First-principles data

Within vdW-DF3-opt2, Sr$_3$AlO (space group Pm-3m) is found to have a density of states within about 0.2 eV of the Fermi energy of 1.020 states/eV per atom. Within rVV10, Mg$_2$LaPt$_2$ (space group I4/mmm) is found to have a density of states within about 0.2 eV of the Fermi energy of 0.453 states/eV per atom. Cu$_4$PtAl$_5$ (space group P4/mmm) was studied in LDA, where its density of states within about 0.2 eV of the Fermi energy equals 0.247 states/eV per atom. Within LDA, SiGe (space group P6$_3$/mmc) is found to have a density of states within about 0.2 eV of the Fermi energy of 0.369 states/eV per atom and an average Fermi velocity of 11.09 10⁵ m/s. Ag5Cu (space group P4/mmm) was studied in r2SCAN, where its density of states within about 0.2 eV of the Fermi energy equals 0.271 states/eV per atom. B2 RhGa was studied in r2SCAN+SOC, where its density of states within about 0.2 eV of the Fermi energy equals 0.391 states/eV per atom, its average Fermi velocity equals 4.930 10⁵ m/s, its free-carrier plasma energy averaged over all directions equals 5.254 eV and its directionally averaged resistivity–mean free path product equals 14.38 10⁻¹⁶ Ω m². HfCo$_2$Ga (space group Fm-3m) (-3% [111] uniaxial strain) was studied in revTPSS, where its density of states within about 0.2 eV of the Fermi energy equals 0.348 states/eV per atom, its average Fermi velocity equals 3.909 10⁵ m/s, its spin polarisation of the electronic states near the Fermi level equals 91.83 % and its maximum spin magnetic moment on a single atom equals 0.607 μ_B. CdWN$_2$ (space group P6$_3$mc) was studied in r2SCAN+SOC, where its density of states within about 0.2 eV of the Fermi energy equals 0.150 states/eV per atom. Within PBEsol, LaRu$_2$Si$_2$N (space group I4/mmm) (+3% strain along [110], no Poisson relaxation) is found to have a density of states within about 0.2 eV of the Fermi energy of 0.289 states/eV per atom, an E(ε) − E(0) of 11.26 meV atom⁻¹ and a uniaxial stress (+ tensile, − compressive) of 7.370 GPa. IrRh$_4$Al$_5$ (space group P4/m) was studied in r2SCAN, where its density of states within about 0.2 eV of the Fermi energy equals 0.259 states/eV per atom. Within optB86b-vdW, Au$_4$AgIn (space group C2/m) is found to have a density of states within about 0.2 eV of the Fermi energy of 0.314 states/eV per atom. BaCaFe (space group P21/m) was studied in PBEsol, where its density of states within about 0.2 eV of the Fermi energy equals 1.160 states/eV per atom, its spin polarisation of the electronic states near the Fermi level equals -40.99 % and its maximum spin magnetic moment on a single atom equals 2.110 μ_B. Within HSEsol+SOC, IrRhZnAl (space group F-43m) is found to have a density of states within about 0.2 eV of the Fermi energy of 0.189 states/eV per atom, an average Fermi velocity of 11.55 10⁵ m/s, an isotropic shear modulus μ (Hill approximation) of 124.7 GPa, a VRH Young's modulus of 318.6 GPa, an elastic stiffness constant C$_{11}$ of 384.4 GPa and an elastic stiffness constant C$_{12}$ of 165.7 GPa. VCu (space group Pm-3m) was studied in SCAN, where its density of states within about 0.2 eV of the Fermi energy equals 0.679 states/eV per atom and its average Fermi velocity equals 2.083 10⁵ m/s. Within r2SCAN+D3(BJ)-ATM, TiCu3 (space group Pmmn) (-3% uniaxial strain along [010]) is found to have a density of states within about 0.2 eV of the Fermi energy of 0.621 states/eV per atom, an E(ε) − E(0) of 5.482 meV atom⁻¹ and a uniaxial stress (+ tensile, − compressive) of -4.910 GPa. SrHg$_3$Ga (space group I4mm) was studied in HSE12, where its density of states within about 0.2 eV of the Fermi energy equals 0.353 states/eV per atom.